Computed values

We ran PBEsol on MgIn2Te4 (Ama2) and found that its softest optical mode frequency at q = 0 (negative if unstable) is 21.72 cm⁻¹.